Simulation summary

compound	symmetry	case	functional	remark	result
NiCuAl2	P4/mmm	(110) surface, 4.1 Å film	PBEsol	-	density of states within about 0.2 eV of the Fermi level 0.362 states/eV per atom
Cd2NF	R-3m	neutral v_F defect, relative to the pure elements, supercell of 28 atoms	PBEsol	-	formation energy 3.99 eV
Ag-Cu-Al compound Ag2CuAl2	Immm	(001)-oriented surface, 20.4 Å thin film	PBE	-	work function 4.17 eV
Ti4CN3(010) slab	C2/m	6.0 Å thin film	PBEsol	doubtful	density of states within about 0.2 eV of the Fermi level 0.516 states/eV per atom
orthorhombic iron tetraboride(010) slab	-	10.5 Å thin film	PBEsol	doubtful	work function 5.83 eV
Fe2AlB2 MAB phase	-	neutral Fe_Al defect, relative to the pure elements, supercell of 25 atoms	rSCAN	doubtful: it includes the strain energy of another functional's geometry	formation energy 0.33 eV
NbSi2C3	I-4m2	neutral v_C defect (next to 2 Nb and 2 Si), 30-atom supercell	r2SCAN	-	mean outward shift of the defect site's first shell of neighbours -0.127 Å; largest shift of a host atom 0.244 Å
barium gallium arsenide BaGa2As2	P21/c	(010)-oriented surface, 20.2 Å thin film	PBE0@PBE	-	calculated smallest direct gap 1.891 eV
Ru-Ir compound RuIr	P4/mmm	-	PET-OMat-S (machine-learned potential)	-	formation energy -0.02 eV per atom
Ag-Al compound AgAl6	C2/m	(100)-oriented surface, 4.3 Å thin film	MACE-MPA-0 (machine-learned potential)	-	surface energy 0.91 J/m²
WN (tungsten mononitride)	P3m1	O_N defect, biaxial ε_∥ = +1.2% on (0001), doping level 1/18	AM05	-	density of states within about 0.4 eV of the Fermi level 0.463 states/eV per atom
V-Mn-Fe compound V2MnFe	P4/mmm	(110)-oriented surface, 8.0 Å thin film	LDA	doubtful	density of states within about 0.2 eV of the Fermi level 0.863 states/eV per atom